Simulation summary

Within r2SCAN, Rb₂TlAsO₃ (P2₁3) (remark: with spin-orbit coupling) is found to have an energy above competing phases of 41 meV/atom. CsRbPdGe₂ (C2) was studied in r²SCAN+rVV10, where its magnetic moment equals 0.00 μB/atom. Within r²SCAN+rVV10, In₂Sn₂Te₃ (R3̄m) is found to have a magnetic moment of 0.00 μB/atom. Within r2SCAN, Hf₃AlC₂ (C2/m) is found to have a volume of 14.7 Å³/atom.